Simulation summary

K2SmYS4 (P2/m); r2SCAN+rVV10; formation energy from the elements: -2.19 eV atom⁻¹
Cu2ZrF8 (I222); DFT-r2SCAN; effective hole mass parallel to b: 12 m_e; hole effective mass along a: 23 m_e